Simulation summary

Q: What does HSE12 give for the (001) surface of NbNiB2 in Pnma (4.1 Å film)?
A: The work function is 4.7 eV.

Q: What does HSE06 give for Bi2SO6 in C2/c?
A: The theoretical band gap is 4.1 eV.

Q: What does OFR2 give for ordered Ag2CdSi0.5Ge0.5S4 in Pm, No. 6 (remark: doubtful: it includes the strain energy of another functional's geometry)?
A: The energy of mixing from Ag2CdSiS4 and Ag2CdGeS4 in the Pmn21 structure is 0.493 meV/atom.

Q: What does PET-OMat-S (machine-learned potential) give for Al2 In1 Ir4 Sn3 in Pm, No. 6?
A: The shear modulus (Hill average) is 50.51 GPa, the Young's modulus (Hill average) is 135.1 GPa, the highest zone-centre vibration of the computed cell is 290.2 cm⁻¹, the energy of mixing from Ir4In3Sn3 and Ir4Al3Sn3 in the P2/m structure is -4.145 meV/atom, the Poisson's ratio (Hill average) is 0.337 and the longitudinal speed of sound in a polycrystal is 4.230 km/s.

Task: estimate the r2SCAN result for V_Ir[0] in Bi1 Ir1 Te1 in P213, No. 198 (cell size N_atoms = 48).
Answer: theoretical widest gap near the Fermi level 0.336 eV and theoretical gap between filled and empty levels 0.000 eV

Task: estimate the HISS result for a (11-20) slab of P1 Rb1 Zn1 in P63/mmc, No. 194 (film thickness 8.1 Å).
Answer: theoretical band gap 2.2 eV

Q: What does r2SCAN give for a (010) slab of Cu1 Hg1 O2 in C2/m, No. 12 (film thickness 4.5 Å)?
A: The surface energy is 1.4 J/m².

Task: estimate the r²SCAN+D3(BJ) result for v_S[0] (site 8 of 8) in Mo2 Nb1 S8 V1 in Cm, No. 8 (cell size N_atoms = 24).
Answer: density of states within about 0.4 eV of the Fermi level 0.396 states/eV per atom

Task: estimate the PBEsol result for a (100) slab of In1 Np2 Rh2 in P4/mbm, No. 127 (film thickness 7.5 Å).
Answer: work function 3.3 eV

Task: estimate the PBEsol result for neutral antisite vanadium on the Se sublattice (7-fold site) in Sb1 Se8 V4 in I-4m2, No. 119 (cell size N_atoms = 26) (remark: doubtful: a reported test of magnetic order or of stability may not show what is said of it).
Answer: mean outward shift of the defect site's first shell of neighbours -0.303 Å and largest shift of a host atom 2.092 Å

Task: estimate the r²SCAN+D3(BJ) result for Ba1 S4 Ti1 in C2/c, No. 15.
Answer: theoretical smallest direct gap 1.730 eV

Task: estimate the r²SCAN+rVV10 result for Cu1 S8 W2 Zn1 in C2, No. 5.
Answer: density 4.947 g/cm³, mean distance to the nearest neighbour 2.255 Å, lattice constant a 7.465 Å, lattice constant b 16.19 Å, lattice constant c 5.483 Å and β of the conventional cell 130.3 °

Task: estimate the PBEsol+DMFT result for a (100) film of B1 Fe1 Ir1 (around 8 Å in thickness, indices relative to the ordered structure's axes).
Answer: largest lasting moment of a d shell in the paramagnet 2.633 μB and largest instantaneous moment of a d shell 2.829 μB

Q: What does PBEsol give for a (010) slab of ordered HgSe0.2Te0.8 in Cm, No. 8 (film thickness 6.8 Å)?
A: The ionization energy is 4.9 eV.

Task: estimate the WC result for S_O in β-lead dioxide (1 out of 16) (remark: doubtful: it includes the strain energy of another functional's geometry).
Answer: substitution energy 1.9 eV

Task: estimate the BEEF-vdW result for the (311) surface of PtAg3 in Pm-3m (7.3 Å film).
Answer: work function 4.8 eV

Task: estimate the LDA result for Co_Ni in Ni1 Pt1 V6 in Pm-3, No. 200 (1 out of 4).
Answer: density of states within about 0.4 eV of the Fermi level 1.290 states/eV per atom

Task: estimate the r2SCAN result for Ga_Al (next to 8 Al and 6 Cr) in Al2 Cr1 in Cmcm, No. 63 (1 out of 32).
Answer: lattice constant a 3.123 Å, lattice constant b 13.07 Å, lattice constant c 4.154 Å, mean distance from the doped site to its 14 nearest neighbours 2.823 Å and change in volume per atom 0.011 %

Q: What does r2SCAN give for V_S[0] (site 3 of 3) in S4 Sn3 Te4 Ti1 in Cm, No. 8 (cell size N_atoms = 24) (remark: doubtful: the cell, or its vacuum, may be too small for this result)?
A: The largest shift of a host atom is 0.570 Å.

Task: estimate the HSE06 result for a (11-20) slab of ordered Mg0.25Hg0.25Zn0.5S in R3m, No. 160 (film thickness 9.8 Å).
Answer: theoretical band gap 2.7 eV

Task: estimate the PBEsol result for Sr_i[0] in Al2 Pt1 Si1 Sr1 in I4mm, No. 107 (cell size N_atoms = 25).
Answer: density of states within about 0.4 eV of the Fermi level 0.339 states/eV per atom

Q: What does PBEsol give for a (010) slab of Al1 Ge1 Pt4 Sc2 in Amm2, No. 38 (film thickness 8.8 Å)?
A: The density of states within about 0.2 eV of the Fermi level is 0.426 states/eV per atom.

Q: What does r²SCAN+D4 give for In_Ga[0] (site 1 of 6) in Ga6 In1 Sb7 in P1, No. 1 (supercell size: 28 atoms, reference: pure elements)?
A: The formation energy is 0.1 eV.

Task: estimate the r2SCAN result for Bi_Sb in Ga4 Ge1 Sb2 Se1 in I-42m, No. 121 (1 out of 10).
Answer: substitution energy 0.6 eV